gaseous AlMe2(Me-amd) (name: (N,N'-dimethylacetamidinato)dimethylaluminium) was studied in binary-encounter-Bethe (BEB) theory on Hartree-Fock orbitals with an ωB97M-V threshold (remark: not checked against measurements), where its ionization rate constant Kiz for Maxwellian electrons at Te = 2 eV equals 6.7e-16 m³/s, its ionization rate constant Kiz for Maxwellian electrons at Te = 3 eV equals 4.8e-15 m³/s, its ionization rate constant Kiz for Maxwellian electrons at Te = 5 eV equals 3e-14 m³/s and its ionization rate constant Kiz for Maxwellian electrons at Te = 10 eV equals 1.5e-13 m³/s.
Within rev-vdW-DF2, an adlayer of acac on Ni-terminated δ-Ni2Si(100) (axes b < a < c) (1.05 nm² cell, acac: acetylacetonate) (remark: not checked against measurements) is found to have an average formation energy ΔE_form per adsorbed species at 1.0 adsorbates/nm², with gaseous CH4, H2O and H2 as references of 4.08 eV, an average formation energy ΔE_form per adsorbed species at 1.9 adsorbates/nm², with gaseous CH4, H2O and H2 as references of 3.98 eV, an average formation energy ΔE_form per adsorbed species at 2.9 adsorbates/nm², with gaseous CH4, H2O and H2 as references of 4.28 eV and an average formation energy ΔE_form per adsorbed species at 3.8 adsorbates/nm², with gaseous CH4, H2O and H2 as references of 4.55 eV.